DFT results

formula & space group & functional & remark & result \\
\hline
CaMgCo2Al8 & Cmmm & PET-OMat-S (machine-learned potential) & without LO-TO splitting & highest zone-center phonon frequency 463 cm⁻¹ \\
hexagonal In$_2$GaAlO$_6$ & P-6m2 & PBE+D3 & doubtful: it includes the strain energy of another functional's geometry & formation energy -2.0 eV per atom \\
W2MoS3Se3 & Cm & optB88-vdW & - & volume 20 Å³ per atom \\
orthorhombic ZrSi$_3$O$_8$ & Cmmm & HSE06@PBE & - & calculated smallest direct gap 5.093 eV \\